crystal  system  functional  remark  thermochemical threshold energy at 0 K [eV]
gas-phase dissociative electron attachment e⁻ + AlEt2 → AlEt + C2H5⁻  -  PBE0-D3(BJ)//ωB97X-D3(BJ)  not checked against measurements  2.13
loss of neutral OAc on electron ionization of gas-phase Al(OAc) to leave Al⁺ and 2 free electrons  -  B2GP-PLYP-D3(BJ)//ωB97X-D3(BJ)  not checked against measurements  11.19
gas-phase ion-pair formation e⁻ + Ru(EtCp)(dmpd) → Ru(dmpd)⁺ + EtCp⁻ + e⁻  dmpd: 2,4-dimethylpentadienyl  B2GP-PLYP-D3(BJ)//ωB97X-D3(BJ)  not checked against measurements  9.52
dissociative attachment process e + GeOBr2 → O⁻ + GeBr2 in the gas phase  -  r2SCAN-D4//ωB97X-D3(BJ)  not checked against measurements  2.03
gas-phase dissociative ionization e⁻ + AlMe2(CH2Ph) → AlMe2⁺ + CH2Ph + 2 e⁻  -  B2GP-PLYP-D3(BJ)//ωB97X-D3(BJ)  not checked against measurements; spin-contaminated  9.26
gas-phase dissociative ionization e⁻ + SiMe3(NCO) → SiMe2(NCO) + CH3⁺ + 2 e⁻  -  CCSD(T)//ωB97X-D3(BJ)  not checked against measurements  13.79
AlCl(NCO)⁺ formation from gas-phase AlCl2(NCO) (e⁻ + AlCl2(NCO) → AlCl(NCO)⁺ + Cl + 2e⁻)  -  PBE0-D3(BJ)//ωB97X-D3(BJ)  not checked against measurements  12.70
the gas-phase dissociative ionization e⁻ + ZnMe(Me-amd) → ZnMe + Me-amd⁺ (rearranged) + 2 e⁻  Me-amd: N,N'-dimethylacetamidinato  r2SCAN-D4//ωB97X-D3(BJ)  not checked against measurements  11.72
electron ionization of gaseous MoF(OH) with neutral loss of MoF to leave OH⁺ and 2 free electrons  -  B2GP-PLYP-D3(BJ)//ωB97X-D3(BJ)  not checked against measurements  17.17
gas-phase dissociative electron attachment e⁻ + Mg(NMe2)(OH) → Mg(NMe2)⁻ + OH  -  PBE0-D3(BJ)//ωB97X-D3(BJ)  not checked against measurements  3.27
gas-phase dissociative ionization e⁻ + Zn(allyl)Cl → ZnCl + allyl⁺ + 2 e⁻  -  r2SCAN-D4//ωB97X-D3(BJ)  not checked against measurements  10.54
the gas-phase ion-pair formation e⁻ + MoMeF4 → MoMeF3⁺ + F⁻ + e⁻  -  r2SCAN-D4//ωB97X-D3(BJ)  not checked against measurements  9.61
the gas-phase ion-pair formation e⁻ + Cu(NMe2) → Cu⁺ + NMe2⁻ + e⁻  -  CCSD(T)//ωB97X-D3(BJ)  not checked against measurements  9.33
gas-phase ion-pair formation e⁻ + AcOMe → CH3OC(O)CH2⁺ (rearranged) + H⁻ + e⁻  parent molecule: methyl acetate  r2SCAN-D4//ωB97X-D3(BJ)  not checked against measurements  11.84
gas-phase dissociative electron attachment e⁻ + RuCp(CO) → Ru(CO)⁻ + Cp  -  r2SCAN-D4//ωB97X-D3(BJ)  not checked against measurements  2.30
gas-phase dissociative electron attachment e⁻ + Ga(C5Me5) → Ga⁻ + C5Me5  -  PBE0-D3(BJ)//ωB97X-D3(BJ)  not checked against measurements; an atom's spin-orbit lowering may be too small  2.96